Simulation summary

[PBEsol ΔSCF on r2SCAN+rVV10 geometries] clean Ir(111), surface Ir atom (bonded to 9 Ir, and to Ga of the adsorbate; level with the adsorbate-free surface's top heavy atom; one of 3 alike) beside reacted GaMe3 (split into CH3Ga (on Ir) and 2 × CH3 (on Ir)), adsorbed at an areal density of 0.98/nm² (remark: its lab check passed, but had no case like this; other products may be lower): EB(Ir 4f7/2) (EF = 0, calibrated to one experimental line) = 60.32 eV, Ir 4f7/2 relative binding energy (substrate line set to zero) = -0.49 eV